Calculated properties

HISS gives oxygen vacancy near the a-HfO2/a-Al2O3 interface (interface 1, depth 1.9 Å into a-HfO2, 3 hafnium neighbors) (remark: one site in one model; a metastable level in HSE06; the same calculation in HSE06 missed its lab check) a (+1/0) charge transition level above the VBM of amorphous HfO2 of 4.50 eV, a (0/-1) charge transition level above the VBM of amorphous HfO2 of 5.22 eV and a (-1/-2) charge transition level above the VBM of amorphous HfO2 of 5.06 eV. RPBE on r2SCAN geometries gives a single interstitial Sb atom in a-Ti37Al27C36 (inserted into the largest voids, then relaxed, average over sites) (remark: the same calculation in r2SCAN missed its lab check; a learned potential made the glass; other atoms move most in some hops; an estimate, as the glass settled further at some sites; single hops understate the barrier to diffusion) a dissolution energy at the saddle point of the lowest-barrier hop, relative to bulk Sb of 2.81 eV. r2SCAN meta-GGA predicts that an O atom (bonded to 3 Ga; 3.56 Å from the defect) at an O vacancy holding one H (charge -1; as H on metal; the missing O was bonded to 2 Ga and 1 Zn; nearest metals Zn at 1.7 Å, Ga at 1.7 Å, Ga at 2.1 Å, Zn at 3.4 Å and Ga at 3.5 Å) in amorphous Ga-Zn oxide (Ga:Zn = 1:1) (remark: such values missed their lab check; a learned potential made the glass; metals trap two of the electrons) has a NQCC C_Q for ¹⁷O of 4.54 MHz and an EFG asymmetry parameter η of 0.29. LDA + Landauer transport gives the Ru-containing symmetric tilt CSL boundary Σ13 (431)[-111] in fcc-Cu (substitutional (Cu replaced), solute loading 1.02 atoms per nm²) (remark: the same calculation in r2SCAN missed its lab check on pure metals' clean boundaries; what a magnetic solute adds depends strongly on the functional; the functionals differ on the solute's moment; may not be converged; its magnetic state is unsure) a specific resistance, ↑ spin channel only of 0.600 fΩ m² and a RA of the spin-down channel alone of 0.600 fΩ m². harmonic transition-state theory on RPBE//rev-vdW-DF2 predicts that cleavage of SiCl4* into SiCl3* + Cl* on a CoSi2(111) slab terminated by Si and pre-covered by 6.3 CH2CHCH2 per nm² (1.12 nm² surface supercell) (remark: the barrier may be too high, as the path starts above the reactants' lowest state; the surface itself rearranges; the layer rearranges into a higher form than its reference, and a lower one may exist; the search may have missed a lower arrangement of the layer; the barrier may be too low, as DFT didn't follow the whole path; may be too fast, as any rise to the separated fragments isn't counted) has a log10 of the reactive uptake coefficient at 300 °C, excluding site blocking by the layer of -33.0. harmonic transition-state theory on RPBE//rev-vdW-DF2 predicts that the reaction SiH3Cl* → SiH2Cl* + H* on Co/Si-terminated CoSi(100) precovered with 13.7 Si per nm² (1.17 nm² cell) has a common logarithm of the rate constant of the back reaction in s⁻¹ per site, at 300 °C and unit coverages of -4.8 and a log10 of the probability of reaction per surface impingement from the gas at 300 °C of -11.9. HSE06 hybrid DFT predicts that Cu substituting for Hf (Cu_{Hf}) in hafnon (hafnium orthosilicate) (overall spin moment 2 μB when the defect charge is -1, 1 μB when it is -2) (remark: such energies were too low in their lab check) has a vertical transition energy for radiative electron capture, initial charge state -1 of 4.54 eV, a vertical optical ionization energy, electron to the conduction band, initial charge state -2 of 6.84 eV, a vertical photoluminescence energy for hole capture at charge -2 of 0.40 eV and a vertical optical transition energy for hole ionization at q = -1 of 2.70 eV. r2SCAN+rVV10 gives a surface W atom (bonded to H, O and 10 W; 1.2 Å below the adsorbate-free surface's top heavy atom) beside the adsorbed product of the step SiH3(NiPr2) → SiH3* + NiPr2* on 0.5 ML O(3-fold hollow)/W(110)-(2×1) (θ = 0.88 nm⁻²) (remark: the product may have lower forms) a length of the W–H bond of 2.06 Å, a length of the W–O bond of 2.08 Å, a smallest bonded W–W distance of 2.65 Å and a length of the longest tungsten–tungsten bond of 3.19 Å. PBEsol ΔSCF on r2SCAN+rVV10 geometries predicts that a surface Ge atom (bonded to 2 Si and Ge, and to C of the adsorbate; 0.5 Å below the adsorbate-free surface's top heavy atom) beside intact adsorbed hexafluorobutadiene on (100)-oriented Si0.5Ge0.5 with a bare surface (tilted dimers, p(2×2) superstructure) (θ = 0.82 nm⁻²) (remark: its lab check passed, but had no case like this; one random arrangement of the alloy; a 3p hole stands in for the 3d one) has a BE(Ge 3d5/2) relative to E_vac of the surface prior to adsorption (single-line experimental calibration) of 34.22 eV and a Ge 3d5/2 binding energy shift relative to the substrate peak of 0.29 eV. LAK + Landauer transport predicts that Ru substituting for Al at the Σ3 (111)[1-10] symmetric tilt grain boundary in CsCl-type NiAl (7.04 solute atoms per nm²) (remark: the same calculation in r2SCAN missed its lab check on pure metals' clean boundaries; may not be converged) has a segregation-induced change in GB specific resistance of -0.073 fΩ m², a Sharvin-corrected specific resistance of 0.645 fΩ m², a mean electron reflection probability of 41.0 % and a Landauer conductance per unit cross-sectional area of 0.6359 ×10¹⁵ S/m². r2SCAN meta-GGA gives an O atom (neighbours Ga at 1.91 Å (which has 5 O), Ga at 1.92 Å (4 O), Ga at 1.96 Å (4 O); 2.16 Å from the defect) at an O vacancy (charge +2; the missing O was bonded to 3 Ga; nearest metals Ga at 1.9 Å, Ga at 2.4 Å, Ga at 2.7 Å, Ga at 3.0 Å and Ga at 3.2 Å) in amorphous Ga2O3 (remark: not checked against measurements; a learned potential made the glass; without the cell's charged background, about 0.2 eV higher per unit of positive charge; with the core hole its sign may differ) a ΔEB(O 1s, initial state) with respect to the pristine-film O average of 0.88 eV and a defect-induced initial-state shift in the O 1s binding energy of the same atom of 1.33 eV. binary-encounter-Bethe (BEB) theory on G0W0 levels//ωB97X-D3(BJ) gives gaseous Rh(O)H (name: hydridooxorhodium) (remark: not checked against measurements) a 10 eV total electron ionisation (EI) cross-section of 0.0908 Å², a 12 eV total electron ionisation (EI) cross-section of 0.582 Å², a 15 eV total electron ionisation (EI) cross-section of 1.64 Å², a 20 eV total electron ionisation (EI) cross-section of 3.47 Å², a 30 eV total electron ionisation (EI) cross-section of 5.77 Å² and a 50 eV total electron ionisation (EI) cross-section of 7.66 Å². LAK on r2SCAN geometries gives an In atom (bonded to 5 O and 1 H; to 5 O without the defect; 1.90 Å from the defect) at interstitial H (charge -1; as H on metal; nearest metals In at 1.8 Å, In at 1.9 Å, Zn at 2.7 Å, Zn at 3.4 Å and In at 3.4 Å) in amorphous In-Ga-Zn-O (In:Ga:Zn = 5:1:3) (remark: such values missed their lab check, which had only other elements; a learned potential made the glass; usually not the lowest form at this charge; includes a lasting rearrangement of the glass) a ¹¹⁵In nuclear quadrupole coupling constant (C_Q) of -194 MHz. HISS predicts that the H-vacancy pair (H_{i}–V_{Si}) in beta-trisilicon tetranitride (space group P6_3/m) (overall spin moment 1 μB when the defect charge is 0, 0 μB when it is -1) (remark: such barriers missed their lab check, and real ones can be far lower) has a Marcus hole-capture barrier, q = -1 of 0.11 eV. HSE06 on r2SCAN+rVV10 geometries predicts that polar o-Hf0.5Zr0.5O2 with 6.25% of the cations replaced by Mg and 3.12% of the O sites left vacant as compensation (film constrained in plane to the (001) net of the polar phase, biaxially strained by +2%, own lowest-energy orientation, alloy modeled by one Hf15Zr15Mg2O62 SQS) (remark: not checked against measurements) has a highest occupied level relative to that of the polar Pca2_1 film, aligned at the anions of -0.02 eV and a CBM relative to the polar Pca21 film's CBM, anion-aligned of 0.00 eV. LAK ΔSCF on r2SCAN geometries gives a Zn atom (with a share of the trapped electrons; neighbours O at 1.99, 1.99 and 2.02 Å; nearest metal Zn at 2.43 Å; 1.76 Å from the defect) at an O vacancy holding one H (charge -1; as H on metal; the missing O was bonded to 4 Zn; nearest metals Zn at 1.8 Å, Zn at 1.8 Å, Zn at 2.0 Å, Zn at 2.2 Å and Ga at 3.1 Å) in amorphous gallium zinc oxide with an atomic Ga:Zn ratio of 1:2 (remark: not checked against measurements; a learned potential made the glass; it may ionize in a larger cell; metals trap two of the electrons, and in HSE06 such forms are almost never as stable as charge +1; without the cell's charged background, about 0.2 eV higher per unit of positive charge) a Zn 2p XPS binding energy shift vs. the mean over Zn atoms in the defect-free film of -0.65 eV. rev-vdW-DF2 gives C2H2 adsorbed on Al-terminated θ-CuAl2(001) precovered with 5.5 N per nm² (1.46 nm² cell) (remark: the surface itself rearranges; the layer rearranges into a higher form than its reference, and a lower one may exist; an adsorbed state may be short-lived) an adsorbate net charge from Bader charge analysis of -1.67 e, a ΔΦ_ads of -0.45 eV and a highest harmonic vibrational frequency of the adsorbate of 2942 cm^-1. HSE06 hybrid DFT gives Ni substituting for Al (Ni_{Al}) in aluminium nitride (charge +1, spin 1, about C3v symmetry, nucleus: Al with 4 N at 1.87 to 1.94 Å, 3.13 Å from the atom with the most spin, mean of 3 alike) (remark: may be spin-contaminated; the isotropic part lacks core polarization) an aluminum-27 A-tensor principal value closest to zero of 6.83 MHz, a ²⁷Al principal hyperfine constant Aii (middle in magnitude) of 7.15 MHz and a principal ²⁷Al hyperfine coupling of largest magnitude of 8.56 MHz. r2SCAN+rVV10 on r2SCAN geometries gives a single interstitial Co atom in a-Zn2SiO4 (lowest-energy site per supercell, averaged over supercells) (remark: not checked against measurements; a learned potential made the glass) an E(3+/2+) - E_VBM of 0.03 eV. ωB97M-V/SMD//B3LYP-D4 gives the aqueous cleavage of the Si-C bond of Si(OH)3-CH2F (a cluster model of a low-k film, as made or after a plasma) by acid hydrolysis with H3O⁺ (3 further explicit waters, etchant at 1 mol/L, associative path) (remark: this method missed its lab check; probably too high, as the hydronium must stay beside the bond) a reactant complex (RC) electronic energy relative to infinitely separated reactants of -40.3 kJ/mol, an electronic energy change from the separated reactants to the first transition state (forming the Si-O bond) of 1.0 kJ/mol, a ΔEel(separated reactants → intermediate adduct) of -11.1 kJ/mol, a TS2 electronic energy referenced to the free reactants (Si-C bond-breaking step involving 2 H transfers) of 135.5 kJ/mol and a ΔE_elec of the product complex vs. separated reactants of -138.3 kJ/mol. r2SCAN on HSE06 geometries predicts that the Li-Al pair (Li_{i}–Al_{Si}) in alpha-quartz silicon dioxide (charge -1, spin 1/2, about C1 symmetry, nucleus: O with 2 Si at 1.60 to 1.63 Å, 3.34 Å from the atom with the most spin) (remark: this charge is never the stable one) has an oxygen-17 quadrupole coupling constant (QCC) of -5.64 MHz and a Voronoi atomic spin population ρ of 0.064 electrons. r2SCAN meta-GGA predicts that a neutral vacancy on the Pd sublattice (V_{Pd}) in dipalladium silicide (space group P-62m) (remark: not checked against measurements) has a formation energy referenced to bulk Pd of 1.58 eV. rev-vdW-DF2 gives the reaction AlH3(N(CH3)3)* → AlH3* + N(CH3)3* on Al/Ir-terminated IrAl(110) precovered with 9.8 F per nm² (1.02 nm² surface supercell) (remark: this method missed its lab check on clean surfaces' barriers; the surface itself rearranges; a bond is so stretched that an adsorbate may be little more than its pieces; the layer rearranges into a lower form than its reference; it may split as it lands; the layer has a lower arrangement that the search missed; counts from the reactant's rearranged layer; the search may have missed a lower arrangement of the layer; may include a further rebuilding of the surface; no saddle was found on the path) a barrier along the proposed path, relative to the adsorbed reactant of 0.93 eV. RPBE//rev-vdW-DF2 gives the reaction Ru(tmm)(CO)3* → Ru(tmm)(CO)2* + CO* on Ru(10-15) precovered with 8.9 O per nm² (1.69 nm² cell, tmm: trimethylenemethane) (remark: the layer has a lower arrangement that the search missed; the barrier may be far too high, as the path may not begin at the reactant's lowest pose; the layer rearranges into a higher form than its reference, and a lower one may exist; the search may have missed a lower arrangement of the layer) an energy of the activated complex relative to the reactant in the gas phase of 0.41 eV. r2SCAN+rVV10 gives a rearranged form of fluorinated α-Al2O3(1-102), with terminal F and bridging F, after replacing 3.3 O per nm² by 2 F each (1.22 nm² cell) (remark: a rebuilt layer, which a real surface needn't reach) a mean Bader charge of lifted surface Al bonded to 1 F from the added atoms, before modification of 2.62 e, a mean Bader charge of lifted surface Al bonded to 1 F from the added atoms, after modification of 2.65 e, a mean length of the intact back bonds to F before the modification (lifted surface Al bonded to 1 F of the added atoms) of 1.832 Å and a mean length of the intact back bonds to F after the modification (lifted surface Al bonded to 1 F of the added atoms) of 1.799 Å. LAK on r2SCAN geometries predicts that an O atom (bonded to 4 In; 2.23 Å from the defect) at interstitial H (charge -1; as H on metal; nearest metals Ga at 1.5 Å, In at 2.0 Å, In at 2.8 Å, Ga at 3.1 Å and In at 3.5 Å) in amorphous indium gallium oxide with an atomic In:Ga ratio of 1:1 (remark: such values missed their lab check; a learned potential made the glass; usually not the lowest form at this charge) has a NQCC C_Q for ¹⁷O of 1.90 MHz. r2SCAN+rVV10//rev-vdW-DF2 predicts that the reaction Ni(CO)4* → Ni(CO)3* + CO* on Ni-terminated δ-Ni2Si(100) (axes b < a < c) precovered with 4.8 I per nm² (1.05 nm² surface supercell) (remark: the same calculation in rev-vdW-DF2 missed its lab check on clean surfaces' barriers; the saddle has no imaginary mode on a rigid slab; the layer rearranges into a higher form than its reference, and a lower one may exist) has an energy of the activated complex relative to the reactant in the gas phase of -2.36 eV. LC-ωPBE-D3(BJ)/SMD//B3LYP-D4 gives the aqueous cleavage of the Ge-O bond of Ge(OH)F2-OSiH3 (a cluster model of SiGe's oxide) by acid hydrolysis with H3O⁺ (3 further explicit waters, etchant at 1 mol/L, associative path) (remark: this method missed its lab check; the change with temperature is unreliable; probably too high, as the hydronium must stay beside the bond) a log10 of the Eyring rate constant per bond (s⁻¹) at 80 °C and 1 M etchant of 2.9 and a log10 of the Eyring rate constant per bond (s⁻¹) at 160 °C and 1 M etchant of 2.8. transition-state theory on RPBE//r2SCAN+rVV10 gives the reaction O-H* + SiBr4 → O-SiBr3* + HBr (first ligand exchange) on monoclinic HfO2(-111) hydroxylated to 2.3 terminal OH/nm² and 2.3 bridging OH/nm² (1.31 nm² surface cell) (remark: r2SCAN+rVV10 missed its lab check on barriers; a higher saddle may lie on the way; a lower path may exist) a decadic logarithm of the rate of passage over the barrier (s⁻¹ per empty site) starting from gas at 1 Torr and 300 °C of -14.1 and a decadic logarithm of the rate of passage over the barrier (s⁻¹ per empty site) starting from gas at 1 Torr and 400 °C of -11.9. HSE06 ΔSCF on r2SCAN geometries predicts that Nb substituting for Mg (Nb_{Mg}) in magnesia (charge +3, atom: O with 1 Nb at 1.99 Å and 5 Mg at 2.18 to 2.29 Å, 2.0 Å from the defect) (remark: such values missed their lab check) has an O 1s core-level shift (CLS) referenced to the ideal bulk crystal of 2.33 eV. harmonic transition-state theory on RPBE//rev-vdW-DF2 gives the reaction EtCpH* → (EtCp)* + H* on Ni/Si-terminated NiSi(111) precovered with 1.9 (EtCp) per nm² (1.54 nm² cell, EtCpH: 1-ethylcyclopentadiene) (remark: any barrier to entering the layer is left out) a log10 of the reactive uptake coefficient at 300 °C, excluding site blocking by the layer of -9.9. RPBE ΔSCF on r2SCAN+rVV10 geometries predicts that a surface Ta atom (bonded to H and 10 Ta; level with the adsorbate-free surface's top heavy atom; one of 2 alike) beside the adsorbed product of the step N2H4 → NHNH2* + H* (N2H4 dissociates at a bond to H) on pristine tantalum (110) substrate (θ = 0.81 nm⁻²) (remark: the product may have lower forms) has a BE(Ta 4f7/2) relative to the Fermi edge with single-line experimental calibration of 21.98 eV and a Ta 4f7/2 binding energy shift relative to the substrate peak of 0.42 eV.